Computed values

compound  symmetry  system  method  remark  result
an extra Mo atom in hydrogenated amorphous silicon carbide (SiC:H) with 42% H  -  charge +1, Fermi level at mid-gap, mean over cells' lowest sites  DD-PBE0 on r2SCAN geometries  not checked against measurements; the glass is a bond-switching model  E_sol (ref. free Mo atom) -2.08 eV
Al₃NiY  Pnma  r2SCAN structure, axes b < a < c  DFT (PBEsol)  -  (ρ₀λ)_a, constant mean free path 31.0 ×10⁻¹⁶ Ω m²; ρ₀λ product along b (constant mean free path approximation) 9.75 ×10⁻¹⁶ Ω m²; resistivity–mean free path product for transport along c, constant-λ approximation 41.5 ×10⁻¹⁶ Ω m²; ρλ product (constant mean free path, from the direction-averaged conductivity) 18.9 ×10⁻¹⁶ Ω m²
pseudomorphic vanadium on TiN(111) with a complete oxygen monolayer in the next nitrogen sites  -  -  DFT (PBEsol)  the same calculation in r2SCAN+rVV10 missed its lab check on wetting; the program warned about an electronic state; an idealized termination  per-atom atomization energy of the first adsorbed monolayer, to free atoms and the bare substrate 4.25 eV
YF3(010)  -  reaction Y(NMe2)2* + F* + HNMe2(g) → Y(NMe2)3* + HF(g) at a top Y atom (originally bonded to 8 F), 1.66 nm² cell  HSE06-D3(BJ)//r2SCAN+rVV10  not checked against measurements; a state may be metastable  reaction energy for uptake of the ligand 3.31 eV